Computed values

Within a mean-field microkinetic model on rev-vdW-DF2 (worse than guessing on published processes), thermal NiSi ALD on Ni/Si-terminated NiSi(111) using the pulse sequence Ni(iPr-dad)2/SiH4/H2 (doses: 10 Pa for 2 s then 100 Pa for 10 s then 100 Pa for 10 s, with 5 s purges, iPr-dad: 1,4-diisopropyl-1,4-diazabutadiene) (remark: this model missed its lab check; growth from the precursor alone may be false; the model has no sink for the precursor's carbon, so any that stays limits growth; no growth of NiSi, with solid Si3N4 favoured; that may be false, as this functional puts deposition too far uphill) is found to have a net per-cycle Ni growth at 100 °C of 0.00 atoms/nm², a net per-cycle Si growth at 100 °C of 0.00 atoms/nm², a net per-cycle Ni growth at 200 °C of 0.00 atoms/nm² and a net per-cycle Si growth at 200 °C of 0.00 atoms/nm².

the gas-phase ligand-exchange reaction GaF3 + BH3 → GaHF2 + BH2F was studied in transition-state theory with Eckart tunneling on PBE0-D3(BJ)//ωB97X-D3(BJ) (remark: not checked against measurements; in ωB97M-V at 300 °C it's limited by collisions, so only an upper bound; overstated, as the saddle lies below the reactants), where its log10 rate constant (cm3 molecule-1 s-1, 100 °C, high-P limit) equals -9.2, its log10 rate constant (cm3 molecule-1 s-1, 200 °C, high-P limit) equals -9.2, its log10 rate constant (cm3 molecule-1 s-1, 300 °C, high-P limit) equals -9.1 and its log10 rate constant (cm3 molecule-1 s-1, 400 °C, high-P limit) equals -9.1.

Within LAK on r²SCAN geometries, a Ga atom (bonded to 4 O; 3.00 Å from the defect) at interstitial H (charge +1; as a hydroxyl; nearest metals In at 2.6 Å, In at 2.7 Å, In at 2.8 Å, Ga at 2.8 Å and Zn at 2.9 Å) in melt-quenched amorphous InGaZnO4 (quench rate 270 K/ps) (remark: such values missed their lab check; a learned potential made the glass; includes a lasting rearrangement of the glass) is found to have a ⁷¹Ga quadrupole coupling constant (C_Q) of 20.3 MHz.

Within HSE06 on r²SCAN+rVV10 geometries, a 4-layer stack of InSe in AbbA BccB CaaC AbbA stacking (bottom-up stacking notation, uppercase anions) (remark: not checked against measurements) is found to have a vacuum-aligned VBM (upper-side vacuum as zero, at 0.11 of the Γ-to-K path) of -5.925 eV, a fraction of the VBM state localized on layer 1 from the bottom of 15 %, a fraction of the VBM state localized on layer 2 from the bottom of 36 %, a fraction of the VBM state localized on layer 3 from the bottom of 35 %, a fraction of the VBM state localized on layer 4 from the bottom of 14 % and a conduction band minimum at Γ relative to the top vacuum level of -4.420 eV.

Within binary-encounter-Bethe (BEB) theory on Hartree-Fock orbitals with an ωB97M-V threshold, gaseous SiF(NH2)2 (name: diamidofluorosilicon) (remark: not checked against measurements) is found to have an electron-impact total ionization cross section (TICS) at 8 eV of 0.0176 Å², an electron-impact total ionization cross section (TICS) at 10 eV of 0.276 Å², an electron-impact total ionization cross section (TICS) at 12 eV of 0.565 Å², an electron-impact total ionization cross section (TICS) at 15 eV of 1.31 Å², an electron-impact total ionization cross section (TICS) at 20 eV of 2.74 Å² and an electron-impact total ionization cross section (TICS) at 30 eV of 5.37 Å².

Within r²SCAN+rVV10, the reaction [C4H9S]* + Ta(NMe2)5 → NMe2* + [C4H9S]Ta(NMe2)4 (Ta(NMe2)5 = pentakis(dimethylamido)tantalum) at a full inhibitor layer of butanethiol (bound by BuSH → C4H9S* + ½ H2; 6.1 per nm²), less one molecule per cell, on bare Cu(111) (1.48 nm² cell) (remark: not checked against measurements; a surface atom is drawn up, over an unknown barrier; an inhibitor lifts off the surface, over an unknown barrier; includes a rearrangement of the surface; the top may be a constrained point on the way into the layer) is found to have a transition-state level, with the zero of energy at the separated reactants of 2.55 eV.

Ru in an interstitial position (Ru_i) in gallium nitride GaN (using elemental reference phases for the atomic chemical potentials) was studied in rev-vdW-DF2 with HSE06 band edges (remark: a lower state may be missing; not checked against measurements), where its formation energy ΔEf with the Fermi level at the center of the bandgap equals 6.75 eV and its favoured charge state with the Fermi energy at the middle of the band gap equals 2 e.

MoCl5 adsorbed on a full inhibitor layer of benzenethiol (bound by PhSH + NH2* → C6H5S* + NH3; 3.4 per nm²), less one molecule per cell, on amorphous Si3N4, surface groups: 4.3 NH2/nm² + 4.3 NH/nm² (supercell area of 1.16 nm²) was studied in optB88-vdW//r²SCAN+rVV10 (remark: not checked against measurements; one patch of a glass that a learned potential made; the slab has a lower form), where its molecular E_ads, negative for exothermic adsorption equals -1.40 eV.

An unsupported (110) film with a thickness of 0.67 nm, made of Mo (Im-3m) (3 atomic layers thick, top surface covered by an ordered nitrogen overlayer at 7.1 atoms nm⁻²) was studied in DFT (r2SCAN) (remark: this method missed its lab check on elements' work functions), where its (Φ_top + Φ_bottom)/2 equals 5.09 eV.

[As(C4H3O6)(OH)3]- (solvent: water) (octahedral, singlet, ligand bound by 2 alcohol O and 1 carboxyl O, protonated at carboxyl O; ligand, in any protonation state: L-tartrate) was studied in B3LYP-D4/C-PCM with no outer waters, where its shortest bond length from As to the ligand's alcohol O equals 1.866 Å, its longest bond length from As to the ligand's alcohol O equals 1.893 Å, its r(As–O_carboxyl) equals 2.004 Å, its smallest As–O bond length to a hydroxido ligand equals 1.800 Å and its longest As–O(hydroxo) distance equals 1.825 Å.

Within DFT (PBEsol), Sb at the Ga position (SbGa) in beta-Ga2O3 (C2/m) (q = +2 defect at the Ga(oct) position) is found to have an on-site spring constant k_min of antimony in the most compliant direction of 30.3 eV/Å², a middle eigenvalue of the on-site force-constant matrix of Sb of 36.9 eV/Å² and a largest eigenvalue of the on-site force-constant matrix of Sb of 40.5 eV/Å².

An O atom (bonded to 4 In at 2.15 to 2.24 Å) in amorphous InGaZnO_x (In/Ga/Zn molar ratio 2/1/2) (undefected host, quenched structure no. 3) was studied in r²SCAN with semicore states (remark: such values missed their lab check; a learned potential made the glass), where its ¹⁷O QCC (C_Q) equals 2.40 MHz.

A H–vacancy defect pair (H_i–V_O) in hexagonal La2O3 (P-3m1) (charge -2, spin 3/2, on the O site with 4 La at a mean 2.39 Å, about C3v symmetry, nucleus: La with 6 O at 2.41 to 2.78 Å, with the most spin) was studied in DD-PBE0 on HSE06 geometries (remark: the ground state is unsure), where its Voronoi spin population of the atom equals 0.436 electrons.

the dissociation of an isolated CuFCl molecule into CuCl and F⁻ upon capture of a free electron was studied in r²SCAN-D4//ωB97X-D3(BJ) (remark: not checked against measurements; an electronic state is unsure), where its thermochemical threshold at 0 K equals 0.52 eV.

Within r²SCAN-D4//ωB97X-D3(BJ), the gas-phase dissociative ionization e⁻ + Y(MeCp)2 → Y(MeCp)⁺ + MeCp + 2 e⁻ (remark: not checked against measurements) is found to have a thermochemical threshold at 0 K of 9.34 eV.

An O atom (bonded to 1 In and 3 Ga; 3.89 Å from the defect) at interstitial H (charge +1; as a hydroxyl; nearest metals Ga at 2.4 Å, Ga at 2.6 Å, In at 2.7 Å, Ga at 2.9 Å and Ga at 3.6 Å) in In-Ga-O in the amorphous phase (In:Ga at. ratio 1:5) was studied in HSE06 on r²SCAN geometries (remark: such values missed their lab check; a learned potential made the glass), where its ¹⁷O QCC (C_Q) equals -2.80 MHz.

Within DFT (r2SCAN), rock-salt TiC (remark: not checked against measurements) is found to have an EPC constant λ of 0.207, a transport EPC constant λtr of 0.223 and a logarithmic mean phonon energy, ω_log of 49.5 meV.

Within DFT (r2SCAN), an In atom (bonded to 5 O; to 6 O without the defect; 2.63 Å from the defect) at an O vacancy holding one H (charge +1; as H on metal; the missing O was bonded to 1 In, 2 Ga and 1 Zn; nearest metals Ga at 1.8 Å, Zn at 1.9 Å, In at 2.6 Å, Ga at 2.9 Å and Ga at 3.3 Å) in amorphous In-Ga-Zn oxide (In:Ga:Zn = 1:3:6) (remark: such values missed their lab check, which had only other elements; a learned potential made the glass; includes a lasting rearrangement of the glass) is found to have a ¹¹⁵In NQCC (C_Q) of 324 MHz and an EFG tensor asymmetry of 0.52.

Antisite–interstitial pair (Si_Ni + Ni_i) in nickel silicide NiSi2 (Fm-3m) (lowest-energy configuration found) was studied in r²SCAN + dilute-defect thermodynamics with r²SCAN vibrations (remark: not checked against measurements; which defect holds an off-stoichiometry is unsure), where its base-10 logarithm of the equilibrium number of defects per lattice site at 400 °C in the stoichiometric compound equals -22.5, its log10 of the equilibrium defect site fraction (per lattice site) at 400 °C, 0.2 at.% Ni excess equals -24.0 and its log10 of the equilibrium defect site fraction (per lattice site) at 400 °C, 0.2 at.% Si excess equals -21.4.

SiI3CH3_ads → SiI2CH3_ads + I_ads on silicon-terminated NbSi2(10-12) was studied in r²SCAN+rVV10//rev-vdW-DF2 (remark: the same calculation in rev-vdW-DF2 missed its lab check; an adsorbed state has a lower form, perhaps behind a barrier), where its reaction barrier measured from the adsorbed reactant equals 0.26 eV.

Within r²SCAN+rVV10, GeCl4 on fluorinated alpha-Al2O3(0001) with 15.3 bridge-bonded F per nm² (molecularly adsorbed at 0.73 per nm²) is found to have a shortest nonbonded Cl···F distance between adsorbate Cl and surface F of 3.22 Å and a largest Ge-Cl bond length change upon adsorption of 0.002 Å.

Within hybrid DFT (HSE06), the La-Ir compound La2Ir7 (R-3m) (structure optimized with r2SCAN) is found to have a resistivity–mean free path product for transport along a, constant-λ approximation of 14.0 ×10⁻¹⁶ Ω m², a ρ₀λ product along c (constant mean free path approximation) of 26.3 ×10⁻¹⁶ Ω m² and a resistivity scaling figure of merit ρλ (constant-λ approximation, from orientation-averaged σ) of 16.6 ×10⁻¹⁶ Ω m².

Within ωB97M-V/C-PCM//B3LYP-D4, the Si–N bond-breaking reaction of Si(OH)3-N(SiH3)2 (a cluster representing silicon nitride) with HF and HCl in water (reactants plus 3 explicit H2O, preformed etchant complex conc. 1 M, associative mechanism) (remark: this method missed its lab check; ωB97M-V's Si-N barriers are far below those from measured etch rates) is found to have a ΔG‡ at 25 °C (maximum rise in G from the reactants or any prior minimum) of 46.3 kJ/mol and a lg(k/s⁻¹) per bond from Eyring theory at 25 °C and c(preassociated etchant) = 1 mol/L of 4.7.

A Cl atom (in ClOS; bonded to S) of reacted SOCl2 (split into ClOS (on Si) and Cl (on Si)) on hydrogen-passivated Si(100)-2×1 surface with a single H on every dimer atom (surface coverage 0.85 nm⁻²) was studied in HSE06 ΔSCF on r²SCAN+rVV10 geometries (remark: not checked against measurements; other products may be lower; less sure, as electrons probably drifted into a level that the hole pulls down), where its Cl 2p3/2 binding energy shift relative to Cl bonded to S in gas-phase SOCl2 equals -1.99 eV.

Within HSE06 ΔSCF on r²SCAN+rVV10 geometries, a C atom (in C3H7Cl2HfO; bonded to H, O and 2 C) of the adsorbed product of the step O-HfCl3* + iPrOH → O-HfCl2(OiPr)* + HCl (earlier: HfCl4 binds at O-H and loses Cl as HCl) on SiO2(101) (α-cristobalite, single SiOH: 4.9 nm⁻²) (surface coverage 0.61 nm⁻²) (remark: not checked against measurements; the product may have lower forms) is found to have a core-level C 1s binding-energy shift (relative to C bonded to H, O and 2 C in gaseous iPrOH) of -0.30 eV.

Within r²SCAN-D4//ωB97X-D3(BJ), the gas-phase dissociative ionization e⁻ + B(NMe2) → B + NMe2⁺ + 2 e⁻ (remark: not checked against measurements; a ground state's spin is unsure; the ion is taken intact, though it has a lower isomer) is found to have a thermochemical threshold at 0 K of 13.58 eV.

Within r²SCAN-D4/SMD//B3LYP-D4, the aqueous oxidation of the Si-Si bond of Si(OH)3-SiH2BH3⁻ (a cluster model of boron-doped silicon) by H2O2 (multistep oxidation in 1 M etchant with 3 extra explicit solvent waters) (remark: this method missed its lab check; a lower path may exist) is found to have a ΔG‡ at 25 °C (maximum rise in G from the reactants or any prior minimum) of 76.2 kJ/mol and a log10 of the Eyring rate constant per bond (s⁻¹) at 25 °C and 1 M etchant of -0.6.

Within rev-vdW-DF2, subsurface interstitial C under the Si-terminated tetragonal WSi2(112) surface (1.2 C atoms/nm², most stable site up to 2.15 Å deep) is found to have a wavenumber ν̃ of the lowest of three localised carbon vibrations in a static lattice of 425 cm⁻¹, a ν_mid(C) (middle of 3 modes, fixed host) of 496 cm⁻¹ and a highest of the three C normal-mode frequencies in a rigid host of 754 cm⁻¹.

Within r²SCAN ΔSCF on r²SCAN+rVV10 geometries, a Cl atom (in BCl2; bonded to B, and to Ru of the surface) of reacted BCl3 (split into BCl2 (on O and Ru) and Cl (on Ru)) on Ru(0001)-(2×2) with 0.25 ML of O in hcp sites (surface coverage 0.99 nm⁻²) (remark: its lab check passed, but had no case like this; other products may be lower) is found to have an EB(Cl 2p3/2) (EF = 0, calibrated to one experimental line) of 199.52 eV.

Within LAK on r²SCAN geometries, an In atom (with a share of the trapped electrons; neighbours O at 2.11, 2.15 and 2.20 Å; nearest metal Ga at 2.62 Å; 1.71 Å from the defect) at an O vacancy (charge 0; the missing O was bonded to 2 In and 1 Ga; nearest metals Ga at 1.5 Å, In at 1.7 Å, In at 2.7 Å, Ga at 3.1 Å and Ga at 3.2 Å) in In-Ga-O in the amorphous phase (In:Ga at. ratio 1:1) (remark: such values missed their lab check, which had only other elements; a learned potential made the glass) is found to have a ¹¹⁵In NQCC (C_Q) of -299 MHz and an EFG tensor asymmetry of 0.31.

Within transition-state theory on HSE06-D3(BJ)//r²SCAN+rVV10, the reaction O-H* + RuCp2 → O-Ru(C5H5)* + CpH (RuCp2 = bis(cyclopentadienyl)ruthenium) on hydroxylated m-ZrO2(-111) with 4.5 bridging OH/nm² (lateral cell area 1.33 nm², under 10 Pa of gas) (remark: r2SCAN+rVV10 missed its lab check on sticking probabilities; an upper limit) is found to have a log10(net TOF / s⁻¹) at 150 °C, without competing reactions of -15.0, a log10(net TOF / s⁻¹) at 250 °C, without competing reactions of -12.2, a log10(net TOF / s⁻¹) at 350 °C, without competing reactions of -10.3 and a log10(net TOF / s⁻¹) at 450 °C, without competing reactions of -8.9.

A Zn atom (bonded to 4 O at 1.96 to 2.00 Å and 1 Ag at 2.59 Å; bonded to the added Ag; 2.7 Å into the amorphous In3GaZn2O8 from the interface) at interstitial Ag (charge +1; 0.5 Å into the amorphous In3GaZn2O8 from the interface) in a stack of amorphous HfO2 on amorphous In3GaZn2O8 was studied in hybrid DFT (HSE06) (remark: one small model of the interface; includes a wider rearrangement of the stack; atoms move off their sites), where its q_IAO(Zn) in the ground state equals 1.51 e.